* titanium at the coincidence-lattice interface of rhodium (111) with the (0001) face of β-phase Si₃N₄, site of lowest segregation energy, one solute atom per 1.56 nm², near-coincidence match of 25:3 surface cells, in-plane rotation 30°, misfit accommodated by straining Si₃N₄ 2% and 2%: r²SCAN (remark: an idealized interface, with no sites tried inside the Si3N4) shortest Ti-N distance from the solute 1.99 Å, shortest Ti-Rh distance from the solute 2.65 Å, Bader charge of the Ti solute 1.66 e, Voronoi volume of the Ti solute 14.3 Å³